{"compound": "Li2CrO4", "space_group": "Cmcm, orthorhombic", "method": "DFT-PBEsol", "calculated bandgap [eV]": 2.5}
{"compound": "Fe2MnPd3Ni2", "space_group": "Pmmm, orthorhombic", "method": "DFT-PBEsol", "remark": "not the ground state", "calculated bandgap [eV]": 0.0}